First-principles data

[MACE-MPA-0 (machine-learned potential)] In₂Rh₃Ti (Cmmm): energy of formation = -0.59 eV per atom
[PBEsol] TaZr₂HfN₄ (P6̄m2), neutral zirconium on the hafnium site, 32-atom simulation cell: density of states within about 0.4 eV of the Fermi level = 0.325 states/eV per atom
[PBEsol] BiAgCuO₃ (Pc): shear modulus (Hill average) = 24.28 GPa, Young's modulus (Hill average) = 65.82 GPa, Poisson's ratio (Hill average) = 0.355, longitudinal speed of sound in a polycrystal = 3.570 km/s, transverse speed of sound in a polycrystal = 1.691 km/s, elastic Debye temperature = 235.2 K
[WC] In₁₂AgMg₃ (P4/mmm) (remark: doubtful: it includes the strain energy of another functional's geometry): energy of formation = -0.04 eV per atom
[r2SCAN] MgLa2 (Fmmm): density of states within about 0.4 eV of the Fermi level = 1.155 states/eV per atom
[HISS] Pb₃S₂Se (P4/mmm), substitutional tin on the lead site (next to 5 S and 1 Se), 1 out of 12 (remark: doubtful: the cells may differ in a second way, such as a distortion that only some of them made, so their differences needn't come from the stated change): calculated widest gap near the Fermi level = 0.907 eV, calculated gap between filled and empty levels = 0.907 eV
[AM05] Mg3Pd5AuZn3 (Imm2) (remark: doubtful: it includes the strain energy of another functional's geometry): energy of mixing from MgPd2Zn and MgAu2Zn in the I4/mmm structure = 2.140 meV/atom
[r²SCAN+D3(BJ)+SOC] ZnCuAuRh (1 1 0) (F4̄3m), 6.4 Å thick: density of states within about 0.2 eV of the Fermi level = 0.457 states/eV per atom
[r²SCAN+D3(BJ)] ordered Hf₀.₇₅Zr₀.₂₅S₂ (C2/m): lattice constant a = 24.30 Å, lattice constant b = 3.641 Å, lattice constant c = 6.303 Å, β of the conventional cell = 105.0 °
[HSE06] GaCo₅Mn₆ (0 1 0) (Cmmm), 6.0 Å thick: net moment = 2.83 μB per atom
[PBEsol] TcRb₂F₆ (P3̄m1), neutral fluorine monovacancy, 27-atom supercell, elemental reference states: defect formation energy = 4.67 eV
[WC] CuY₂Te (1 0 0) (Cmcm), 8.1 Å thick: work function = 2.92 eV
[r2SCAN] SrAsH (R3m), neutral hydrogen monovacancy, 48-atom simulation cell: mean outward shift of the defect site's first shell of neighbours = -0.061 Å, largest shift of a host atom = 0.080 Å
[PBEsol] BiLiF₄ (I4₁/a), substitutional sulfur on the fluorine site, 1 out of 16: net spin moment of the cell = 1 μB, largest spin moment on one atom = 0.654 μB
[PBEsol] CuSrAs, thin (112̄0)-oriented layer, roughly 8 angstroms thick, using the ordered phase's crystallographic axes, outermost arsenic atoms replaced by bismuth: density of states within about 0.2 eV of the Fermi level = 0.346 states/eV per atom
[LDA] Ga₄CdSb₄Se (Cm), substitutional tellurium on the antimony site (site 2 of 4), 1 out of 12 (remark: doubtful: it includes the strain energy of another functional's geometry): substitution energy = 0.29 eV
[HSE06] Ti₄Bi₂O₁₁ (C2/m): calculated widest gap near the Fermi level = 3.531 eV, calculated gap between filled and empty levels = 3.531 eV [experiment: Ti4Bi2O11 (monoclinic, C2/c): optical gap = 3.24 eV (powder, UV-Vis diffuse reflectance)]
[PET-OMat-S (machine-learned potential)] NiCuMn₂Ca₂As₄ (I2₁2₁2₁): transverse speed of sound in a polycrystal = 1.992 km/s, elastic Debye temperature = 255.6 K
[PET-OMat-S (machine-learned potential)] CsCl-type PdCa (1 1 0), 12.3 Å thick: surface energy = 0.65 J/m²
[HSE06] SnNi₂Ti (1 1 0) (Fm3̄m), 4.3 Å thick (remark: doubtful: it includes the strain energy of another functional's geometry): surface energy = 1.67 J/m²
[r2SCAN] SnTe3 (P4/mmm), In substituting for Sn, 1 in 8: density of states within about 0.4 eV of the Fermi level = 0.485 states/eV per atom
[MACE-MPA-0 (machine-learned potential)] 1T-VS₂, substitutional scandium on the vanadium site, 1 out of 9 (remark: doubtful: it includes the strain energy of another functional's geometry): substitution energy = -1.51 eV
[MACE-MPA-0 (machine-learned potential)] W₂NbS₃TeSe₂ (Cm) (remark: doubtful: it includes the strain energy of another functional's geometry): energy of formation = -0.67 eV per atom
[r2SCAN] Ca8Mg2Rh (C2/m): calculated band gap = 0.00 eV
[PBEsol+DMFT] VSe (Cmcm), Au substituting for V, 1 in 16: largest lasting moment of a d shell in the paramagnet = 2.904 μB, largest instantaneous moment of a d shell = 3.062 μB
[r2SCAN] tetragonal Cr₂B, substitutional chlorine on the boron site, x_Cl = 25%: lattice constant a = 5.150 Å, lattice constant c = 4.397 Å, mean distance from the doped site to its 10 nearest neighbours = 2.254 Å
[PBEsol] YSi₂, thin (101̄1)-oriented layer, about 8 Å thick, with tin in place of the outermost silicon: density of states within about 0.2 eV of the Fermi level = 0.466 states/eV per atom
[N12] AlWO₄ (Cmmm), substitutional rhenium on the tungsten site, 1 out of 4 (remark: doubtful: it includes the strain energy of another functional's geometry): substitution energy = 1.43 eV
[HISS+SOC] RbGaF3 (P-1): calculated band gap = 6.85 eV
[r²SCAN+D3(BJ)] RhTeBr (C2/m), free-standing 2D crystal, 1L nanosheet: cleavage energy = 0.34 J/m²
[PBEsol] VNbC (0 1 0) (C2/m), 4.5 Å thick: surface energy = 3.16 J/m²
[HSE06] Sn3Te4 (R-3m), As substituting for Sn (site 2 of 2), 1 in 12 (remark: doubtful: it includes the strain energy of another functional's geometry): substitution energy = 0.69 eV